Simulation summary

Compound, Space group, System, Functional, Remark, Median optical transition energy [eV]
BaCaMg4As4, Cmmm, -, AK13, -, 4.493
cubic inverse perovskite Ca3GeO, -, +1% biaxial strain in the (001) plane, HSE12s, doubtful, 2.768